First-principles data

Task: estimate the DFT (PBEsol) result for Al3N2P (space group P3m1, No. 156).
Answer: DOS within ~0.4 eV of EF 0.130 states/eV per atom

Task: estimate the DFT (PBE) result for NbWTa2Se8 (space group P3m1, No. 156) (at 6 GPa).
Answer: DOS within ~0.4 eV of EF 0.520 states/eV per atom